First-principles data

Pt₃Sb in I4/mmm; DFT (r2SCAN) (remark: doubtful); density of electronic states g(E) within roughly 0.2 eV on either side of the Fermi level 0.155 states/eV per atom
Ge2SbGaTe5 in P3m1; PBE+rVV10L; density of electronic states g(E) within roughly 0.2 eV on either side of the Fermi level 0.284 states/eV per atom